Computed values

N2S5O6 [P1, No. 1]; r2SCAN+D4; magnetic moment: 0.00 μB per atom
RbLuW2O8 [R-3]; HSE06; magnetic moment: 0.00 μB per atom
NaCl [P-1, No. 2]; r2SCAN; magnetic moment: 0.00 μB per atom
InY4N5 [R-3m, No. 166]; r2SCAN; magnetic moment: 0.00 μB per atom